Simulation summary

Within AM05, CoNi2In3 [P-3m1] is found to have an atomic volume of 14.8 Å³ per atom.